We ran HSE06 on r²SCAN geometries on an O atom (bonded to 2 In and 1 Zn; 3.13 Å from the defect) at interstitial H (charge -1; as H on metal; nearest metals Zn at 1.8 Å, In at 1.9 Å, Zn at 2.5 Å, Ga at 2.8 Å and In at 3.1 Å) in InGaZnO4 (amorphous, low density, 5.53 g/cm³) (remark: such values missed their lab check; a learned potential made the glass; usually not the lowest form at this charge) and found that its quadrupole coupling C_Q of ¹⁷O is 5.13 MHz.